At the DFT (PBEsol) level, HT-TiPtGe in Pnma (-1.5% biaxial strain in the (001) plane) shows an energy difference ΔE with respect to the unstrained lattice of 7.184 meV atom⁻¹ and an average in-plane stress (tensile positive) of -4.745 GPa.

At the DFT (PBEsol) level, Mg2GeSiO6 in Cc, no. 9 (uniaxial [001] strain of +2.4%, laterally clamped) shows an energy difference ΔE with respect to the unstrained lattice of 4.075 meV atom⁻¹ and a uniaxial stress (tension positive) of 5.495 GPa.